{"compound": "free sheet of graphene", "system": "recoil ejection of C from the surface, kick along the outward normal to the C atom, which has 3 C-C bonds to the surface and is outermost, 3.91 nm² cell at 0 K", "method": "r2SCAN molecular dynamics", "remark": "not checked against measurements", "outward E_kin of C after escape (estimate for 21.82 eV recoil) [eV]": 1.66}